Simulation summary

monoclinic-phase (001) HfO2 on top of a-SiO2, O atom (bonded to 1 Si at 1.60 Å and 2 Hf at 2.24 to 2.27 Å; 3.6 Å from the defect's centre; at the interface) at interstitial H (charge +1; 3.3 Å into the amorphous SiO2 from the interface) in a stack
functional: PBEsol ΔSCF on HSE06 geometries
remark: atoms' shifts narrowly missed their lab check; one small model of the interface
O 1s core-electron binding energy (CEBE) minus its mean inside the monoclinic HfO2 without the defect: 1.74 eV
initial-state binding-energy shift ΔE_init of O 1s w.r.t. the interior average of pristine monoclinic-phase HfO2: 0.96 eV
screening part of the O 1s XPS chemical shift, measured from the mean line position within the monoclinic HfO2 with the defect absent: 0.78 eV

c-In2O3, Se replacing O (SeO), total magnetic moment 0 μB for q = +2 and 1 μB for q = +1
functional: HISS
remark: one charge is never the lowest (negative U); such values missed their lab check
vertical photoionisation energy for electron release from charge state +1: 3.10 eV

amorphous InGaO_x (In/Ga = 1/1), Ga atom (bonded to 6 O at 1.93 to 2.16 Å), no defects, quench #5
functional: r2SCAN
remark: such values missed their lab check; a learned potential made the glass
C_Q(⁷¹Ga): 13.1 MHz
η_Q: 0.53

VN (P-6m2, No. 187), Ga interstitial (Ga_{i})
functional: optB86b-vdW on r2SCAN geometries
remark: not checked against measurements
solution energy of Ga relative to bulk Ga: 10.63 eV

β-Si3N4(0001) with 6.0 NH2 and 6.0 NH per nm², band of the bend of NH bonded to two Si (mixed with the torsion of NH2 bonded to Si; the lower in wavenumber of 2 such; one mode per cell) at the reacting site before the step N-H* + N-HfCl3* → (N)2HfCl2* + HCl (earlier: HfCl4 binds at N-H and loses Cl as HCl), 1.5 nm² cell
functional: rev-vdW-DF2
remark: not checked against measurements
infrared band strength per cell for out-of-plane polarisation: 0.4 km/mol

Nb (Im-3m, No. 229), pure shear stress on the (112) plane in the [11-1] direction
functional: RPBE
remark: the same calculation in r2SCAN missed its lab check; in r2SCAN an instability sets in before the peak
ideal shear strength (first maximum of the true stress): 13.2 GPa

one adsorbed Pt atom on an Ru(10-10) substrate
functional: transition-state theory on r2SCAN+rVV10 with PBEsol's prefactor
remark: this method missed its lab check on barriers; the slab's magnetism may be an artefact
hop frequency per pathway in the easiest direction at 25 °C: 190000 s⁻¹
hop frequency per pathway in the easiest direction at 100 °C: 6.3e+06 s⁻¹
hop frequency per pathway in the easiest direction at 250 °C: 3.5e+08 s⁻¹
hop frequency per pathway in the easiest direction at 400 °C: 3.3e+09 s⁻¹

4H-SiC, complex of P replacing C and a C interstitial (P_{C}–C_{i}), h configuration on the C sublattice, M(q = +1) = 0 μ_B, M(q = 0) = 1 μ_B
functional: DD-r2SCAN
remark: may be a broken-symmetry spin state; it has rearranged away from the named sites
transition level ε(+/0) measured from the VBM: 2.40 eV
transition level ε(+/0) measured down from the CBM: 1.11 eV

Nb single atom + V_S(top) + V_S(bottom), nearest pair, in free-standing 1T-TiS2 monolayer
functional: HSE06+rVV10 on r2SCAN+rVV10 geometries
remark: not checked against measurements; the empty opening is metastable; a trap on the path costs more to leave; assumes that the spin changes freely
penetration barrier through the sheet from the landing site: 0.47 eV

Cp2MoCl2/N2O thermal ALD process for Mo on a Mo(110) surface, doses: 10 Pa for 2 s then 100 Pa for 10 s, with 5 s purges
functional: a mean-field microkinetic model on rev-vdW-DF2 (worse than guessing on published processes)
remark: this model missed its lab check; the precursor already loosens a ligand as it lands; the model has no sink for the precursor's carbon, so any that stays limits growth; saturation is unsure, as dense layers rebuild the surface; no growth of Mo, with solid C favoured; that may be false, as this functional puts deposition too far uphill
net Mo deposition per ALD cycle at 100 °C: 0.00 atoms/nm²
net Mo deposition per ALD cycle at 200 °C: 0.00 atoms/nm²

regular Si atom (as a self-trapping site) near the interface of HfO2/SiO2 on Si(001) (model 2), 2.3 Å into the amorphous SiO2 from interface 3, the second interface of SiO2 with HfO2, at a site bonded to 4 O, Fermi level at the VBM of Si
functional: HSE06
remark: one site in one model; not checked against measurements
formation energy referenced to the neutral as-built site, charge state 0: 0.00 eV

Ge- and Sn-codoped o-ZrO2 (Pca2₁), Ge at 6.25% and Sn at 6.25% of the cation sublattice, σ = 0, single SQS configuration, Zr28Ge2Sn2O64
functional: r2SCAN+rVV10
mean Born charge of germanium: 4.46 e
mean Born charge of zirconium: 5.35 e
mean Born charge of tin: 4.53 e
mean Born charge of oxygen: -2.62 e

wurtzite AlN, Ta replacing Al (TaAl), total magnetic moment 1 μB for q = +1 and 2 μB for q = 0
functional: DD-r2SCAN
transition level ε(+/0) measured from the VBM: 4.50 eV
transition level ε(+/0) measured down from the CBM: 2.14 eV

anatase TiO2(001) hydroxylated to 4.7 terminal OH groups/nm², surface Ti atom (bonded to 5 O, and to F of the adsorbate; 1.6 Å below the adsorbate-free surface's top heavy atom; one of 2 alike) beside intact adsorbed ClF3, adsorption density 0.78 nm⁻²
functional: r2SCAN+rVV10
remark: the real surface's full reconstruction is left out; partly dissociated, with a bond stretched by over 18%
shortest Ti-O bond distance: 1.77 angstrom
Ti-O bond length (max): 2.16 angstrom
Ti–F bond length to the adsorbate: 1.92 angstrom

diffusion of the pair of substitutional Cl and a vacancy on Si sites along the Σ11 (113)[1-10] symmetric tilt grain boundary in fluorite NiSi2
functional: RPBE
remark: not checked against measurements
ΔE_seg (reference: same defect in bulk NiSi2, negative = segregation favored): -1.09 eV

organosilicate glass (SiCOH) with one methyl group to each Si (modelled as Si22C22O33H66), reaction Si-O + H2S → Si-SH + H-O of one molecule with one Si-O bond, at one 1.65 Å bond picked for a low product, with the attacked Si bonded to 3 O and 1 C, and the leaving O to 2 Si at an angle of 128° to the bond
functional: transition-state theory on r2SCAN+rVV10
remark: not checked against measurements; the glass is a bond-switching model; rough, as the saddle's unstable mode wasn't resolved; no tunnelling or back reaction
log10(A/s⁻¹) at 25 °C (ZPE term included in A): 11.5
log10 of the rate constant in s⁻¹ from the pre-reaction complex at 400 °C: -2.8
log10 of the reaction rate per bond in s⁻¹ at 400 °C, in equilibrium with the gas at 1 bar: -8.7
log10(A/s⁻¹) at 400 °C (ZPE term included in A): 11.6
log10 of the rate constant in s⁻¹ from the pre-reaction complex at 900 °C: 3.4
log10 of the reaction rate per bond in s⁻¹ at 900 °C, in equilibrium with the gas at 1 bar: -2.8

gaseous SiCl(NMe2)3, name: chlorotris(dimethylamino)silane
functional: G0W0@ωB97X-D3(BJ)//ωB97X-D3(BJ)
BE of occupied level 1 (levels counted from the highest, degeneracies grouped): 8.7 eV
BE of occupied level 2 (levels counted from the highest, degeneracies grouped): 8.9 eV
BE of occupied level 3 (levels counted from the highest, degeneracies grouped): 11.3 eV
BE of occupied level 4 (levels counted from the highest, degeneracies grouped): 12.5 eV
BE of occupied level 5 (levels counted from the highest, degeneracies grouped): 12.8 eV
BE of occupied level 6 (levels counted from the highest, degeneracies grouped): 13.1 eV

sinoite (Si2N2O), complex of Al replacing Si and Al replacing Si (AlSi–AlSi), charge -1, spin 1/2, about C1 symmetry, nucleus: Al with 1 O at 1.70 Å and 3 N at 1.81 to 1.88 Å, part of the defect, 1.88 Å from the atom with the most spin
functional: HSE06
remark: the isotropic part lacks core polarization
²⁷Al principal hyperfine constant A_ii (smallest in magnitude): -22.1 MHz
intermediate-magnitude principal component of A(²⁷Al): -24.3 MHz
largest-magnitude principal component of A(²⁷Al): -24.7 MHz

wurtzite-structure GaN containing 12.5 at.% zinc and 12.5 at.% tin relative to total cations, zero external stress, single Ga36Zn6Sn6N48 SQS cell, concerted ferroelectric switching via layered hexagonal geometry
functional: HSE06 on r2SCAN+rVV10 geometries
calculated band gap (at the transition state): 1.69 eV

zinc-blende GaP (F-43m), Te on P's site next to a vacancy of Ga, charge -1, spin 1/2, about Cs symmetry, nucleus: P with 4 Ga at 2.36 to 2.38 Å, 3.79 Å from the atom with the most spin
functional: r2SCAN on HSE06 geometries
integrated spin magnetization in the atom's Voronoi volume: 0.040 electrons

ZrB2 (P6/mmm, No. 191), vacancy-mediated vanadium diffusion, Zr-site substitutional–vacancy pair, vacancy also on the Zr site
functional: RPBE on r2SCAN geometries
remark: not checked against measurements; activation energies built on it missed their lab check
migration barrier within the (001) plane: 5.46 eV
E_m (3D), upper bound: 7.87 eV
E_saddle,max (solute hops) − E_min (solute–vacancy pair): 4.93 eV

Rh (Fm-3m, No. 225), Pt randomly substituted for Rh, mean over directions with stationary atoms, 25.0 defects for every 100 sites of the host lattice
functional: LDA + Kubo-Greenwood on PBEsol geometries
remark: spin-orbit coupling, which is left out, would probably raise it
residual (zero-temperature) resistivity: 3.8 micro-ohm cm
ratio of residual resistivity ρ_0 to defect content: 0.15 μΩ cm per % of sites

Al (Fm-3m), randomly placed Mg atoms on Al sites, 5.8 per 100 lattice sites
functional: r2SCAN on PBEsol geometries
approximate percentage of the projected density of states at E_F on Al atoms: 96 %
approximate percentage of the projected density of states at E_F on Mg atoms: 4 %

the reaction HCHO* → CH2* + O* on Ir(111) precovered with 1.9 hfac per nm², 1.61 nm² cell, hfac: hexafluoroacetylacetonate
functional: rev-vdW-DF2
remark: this method missed its lab check on clean surfaces' barriers
E_a from the adsorbed reactant: 1.22 eV
transition-state energy relative to the separately adsorbed products: 1.28 eV